Computed values

Calculations on Zn2Cd2SSeTe2 [Fmm2] with TASK yield an electron band mass of 0.16 m_0.
With rVV10, we obtain for Pt3TeS3Se2 [Cm] (remark: without LO-TO splitting) a highest Γ-point phonon frequency of 281 cm^-1.
With HSE, we obtain for Al2Ga2PAs3 [Pmm2] a volume per atom of 22.3 A^3/atom.
With rVV10, we obtain for Y4PdZn2Al [R-3m] (remark: doubtful: it includes the strain energy of another functional's geometry) a formation enthalpy of -0.52 eV/atom.
Calculations on KAuF6 [R-3] with r2SCAN+D3(BJ)-ATM yield a lowest optical-branch frequency at the BZ center (negative for an imaginary mode) of 93.82 cm^-1, an ε∞ (isotropic average) of 2.557, a n_avg (long-wavelength limit, mean over directions) of 1.599 and an optical birefringence (extraordinary minus ordinary) of 0.044.
Calculations on BaKAuF6 [C2] with HSE03 (remark: doubtful) yield an orientationally averaged effective hole mass (harmonic average) of 5.277 m_0.
Calculations on MgPt2 [P-62m] with GGA-PBEsol yield a ρ × λ parallel to the c axis of 13.86 10⁻¹⁶ Ω m².
Calculations on RbKN2F [C2/m] with r²SCAN yield a N(E) within ~0.4 eV of EF of 0.396 states/eV per atom, a Γ-point frequency of the computational cell's topmost phonon branch of 1940 cm^-1 and a mixing enthalpy with respect to C2/m K2N2F and C2/m Rb2N2F of 5.851 meV per atom.